Simulation summary

According to HSE06 hybrid DFT, Mg(Ti) (next to 4 Co, 1 Ir and 9 Ti) in tetragonal Ti4IrCo (#123) (on 1 of 16 sublattice sites) has a ΔE_sub of 1.4 eV.
At the PET-OMat-S (machine-learned potential) level, P(Sb) in hexagonal Sr3BSbO3 (#194) (on 1 of 6 sublattice sites) shows a ΔE_sub of 0.2 eV.
At the HSE06 hybrid DFT level, Cs(Ba) in tetragonal BaMgLaRuO6 (#82) (on 1 of 4 sublattice sites) (remark: not the ground state; doubtful: it includes the strain energy of another functional's geometry) shows a ΔE_sub of 6.4 eV.
According to optPBE-vdW, Li(Na) in orthorhombic Na2ZnSn2S6 (#43) (on 1 of 8 sublattice sites) (remark: doubtful: it includes the strain energy of another functional's geometry) has a ΔE_sub of 0.1 eV.
At the r2SCAN meta-GGA level, Ir substituting for Ta (6-fold site) in TaN (P-62m) (1 in 18) shows a ΔE_sub of 5.0 eV.
According to DFT (PBEsol), Ti(Y) in tetragonal Y2Pt9Sb (#123) (on 1 of 4 sublattice sites) has a ΔE_sub of 0.6 eV.
At the HSE06 hybrid DFT level, Lu substituting for La (15-fold site) in La3Cu (Pnma) (1 in 24) shows a ΔE_sub of 0.0 eV.
At the r2SCAN meta-GGA level, Mg(Ga) (next to 3 As and 1 P) in monoclinic Ga2AlPAs2 (#5) (on 1 of 12 sublattice sites) shows a ΔE_sub of 0.7 eV.
According to MACE-MPA-0 (machine-learned potential), Ba(Sr) in cubic ordered Sr0.125Ca0.875 (#225) (on 1 of 4 sublattice sites) has a ΔE_sub of 0.1 eV.
According to r2SCAN+SOC, K(Ba) (14-fold site) in hexagonal Ba3Ga2Al3 (#194) (on 1 of 12 sublattice sites) (remark: doubtful: it includes the strain energy of another functional's geometry) has a ΔE_sub of 1.2 eV.
According to HSE06 hybrid DFT, Pb(Ba) (6-fold site) in monoclinic Ba3MoO6 (#12) (on 1 of 12 sublattice sites) (remark: doubtful: it includes the strain energy of another functional's geometry) has a ΔE_sub of 3.7 eV.
At the PET-OMat-S (machine-learned potential) level, Ag(V) (6-fold site) in tetragonal V3B2 (#127) (on 1 of 18 sublattice sites) shows a ΔE_sub of 4.6 eV.
According to PET-MAD-S 1.6 (machine-learned potential), Pb(Sc) in orthorhombic CaScCuS3 (#63) (on 1 of 6 sublattice sites) has a ΔE_sub of 4.9 eV.
At the DFT (PBEsol) level, K(Sr) in tetragonal SrRuRhP2 (#119) (on 1 of 5 sublattice sites) shows a ΔE_sub of 1.4 eV.
At the DFT (PBEsol) level, W(Ta) in cubic ordered Ta0.25Nb0.75C (#221) (on 1 of 4 sublattice sites) (remark: doubtful) shows a ΔE_sub of 1.5 eV.
According to r2SCAN+SOC, Te(P) in triclinic In2Al3PAs4 (#1) (on 1 of 4 sublattice sites) (remark: doubtful: it includes the strain energy of another functional's geometry) has a ΔE_sub of 1.4 eV.